DFT results

Within GGA-PBEsol, anti-site disordering in cubic Ni₃Al (Pm-3m) (long-range order parameter S = 0.00 (S = 1 fully ordered, S = 0 fully random), ferromagnetic starting moments) is found to have a density of 7.65 g/cm³ and a volume change from the perfect crystal with as many sites (uncertain by 0.5 points or more) of 1.5 %.